At the PBE+D3(BJ) level, the point defect Vac_W× (site 1 of 3) in tungsten molybdenum selenide W3MoSe8 (Pmm2) (24-atom supercell) (remark: doubtful: the moment doesn't fit the electron count, so bands are partly filled on this k-mesh) shows a computed highest occupied to lowest unoccupied eigenvalue gap of 0.000 eV.

At the PET-OMAD-S (machine-learned potential) level, a barium silicide(11-20) slab (P6/mmm) (t_film = 8.1 Å) shows a surface energy γ of 0.47 J/m^2.